Simulation summary

## intermetallic Pd₅CuGa₆(010) surface (space group Cmmm, orthorhombic), 19.5 Å film
DFT-PBEsol results
surface energy σ: 0.98 J/m²

## Ni6AuZn5 (space group P2/m), (001) surface, 6.2 Å film
DFT-r2SCAN results
remark: doubtful: the cell's symmetry or starting geometry may have kept it from a lower structure
surface energy σ: 1.78 J/m²

## HfCuSi₂ (hafnium copper silicide) (space group P4/nmm, tetragonal), (100)-oriented surface, 5.5 Å film
DFT-r2SCAN results
surface energy σ: 2.12 J/m²

## BeCdSe2 (space group I-42d), (110) surface, 4.0 Å film
SCAN results
remark: doubtful: it includes the strain energy of another functional's geometry
surface energy σ: 0.36 J/m²

## TiNb₂As (titanium niobium arsenide) (space group I4̄, tetragonal), (100)-oriented surface, 10.2 Å film
DFT-PBEsol results
surface energy σ: 2.35 J/m²

## intermetallic Sr₂Au(001) surface (space group Pnnm, orthorhombic), 6.7 Å film
r²SCAN+SOC results
surface energy σ: 0.56 J/m²

## Hf2CrN3 (space group I4/mmm), (001) surface, 13.1 Å film
r²SCAN+rVV10 results
remark: doubtful: it includes the strain energy of another functional's geometry
surface energy σ: 1.45 J/m²

## SrCl₄ (strontium chloride) (space group P1̄, triclinic), (100)-oriented surface, 20.3 Å film
DFT-r2SCAN results
surface energy σ: 0.19 J/m²

## titanium aluminide (TiAl) (space group R3̄m, rhombohedral), (0001)-oriented surface, 9.1 Å film
SevenNet-0 (machine-learned potential) results
surface energy σ: 0.85 J/m²

## intermetallic CaPdCuGa(112̄0) surface (space group R3m, rhombohedral), 12.8 Å film
PET-OMAD-S (machine-learned potential) results
surface energy σ: 1.08 J/m²

## intermetallic CaZnGa₃(100) surface (space group I4mm, tetragonal), 6.2 Å film
HSEsol results
remark: doubtful: it includes the strain energy of another functional's geometry
surface energy σ: 1.00 J/m²

## Au2Ag (space group Cmcm), (100) surface, 8.2 Å film
EAM (force field) results
surface energy σ: 1.01 J/m²

## VPt4 (space group I4/m), (110) surface, 4.3 Å film
DFT-r2SCAN results
surface energy σ: 2.36 J/m²

## intermetallic OsGa₂(001) surface (space group Fddd, orthorhombic), 4.3 Å film
BLYP results
remark: doubtful: it includes the strain energy of another functional's geometry
surface energy σ: 1.00 J/m²

## hexagonal UPt₃(0001) surface, 7.4 Å film
SevenNet-0 (machine-learned potential) results
surface energy σ: 0.79 J/m²

## LaPdGeN(100) surface (space group P4/nmm, tetragonal), 7.9 Å film
PET-MAD-S 1.6 (machine-learned potential) results
surface energy σ: 1.07 J/m²